DFT results

formula; symmetry; system; functional; remark; result
SnZnAg₂S₃; Cm; -; r2SCAN+rVV10; -; V/N 21 Å³/atom
SnZnCaN₂; P2₁/m; -; DFT (r2SCAN); -; "ρ 5.66 g cm⁻³; cohesive energy per atom 3.81 eV atom⁻¹"
HfMo2O5; Pm-3n; -; DFT (r2SCAN); -; formation energy -2.4 eV atom⁻¹
Cu₂O₅S; C2/c; -; r2SCAN+U; -; "largest altermagnetic splitting between spin-up and spin-down bands 0.36 eV; mean altermagnetic band splitting 0.067 eV; energy of the lowest non-altermagnetic order relative to the lowest altermagnetic order 4.9 meV per magnetic atom"
H₁₂O₂KV₃F₂₄; R-3; start: r²SCAN; derived from DFT (r2SCAN); -; r2SCAN mean-field band gap underlying one-shot GW 3.71 eV
NbGaCoO₆; Pc; -; r2SCAN+U; the magnetic order is undecided; "maximum local moment m_max 0.48 μB; μ0M 0.13 T; unsigned degree of spin polarisation at EF 100 %; energetic preference for ferromagnetism over the lowest-lying alternative ordering 0.0 meV per magnetic atom"
K2LaTi2OsO9; P-3m1; -; r2SCAN+U; -; bulk modulus B 194 GPa
LiVOF3; P-1; -; r2SCAN+U+rVV10; -; V/N 13 Å³/atom
Cu₂Sr₃O₄; P4/mmm; -; DFT (r2SCAN); -; magnetic moment per atom 0.0 μ_B/atom
PbPdNd₂; I4/mcm; -; DFT (r2SCAN); 4f moments left out; "maximum local moment m_max 0.10 μB; μ0M 0.08 T; unsigned degree of spin polarisation at EF 2 %"
CoIrBe2; Fm-3m; -; DFT (r2SCAN); the magnetic order is undecided; magnetic moment per atom 0.0 μ_B/atom
GaCo₄Mn₂; R-3m; -; DFT (r2SCAN); -; formation energy -0.2 eV atom⁻¹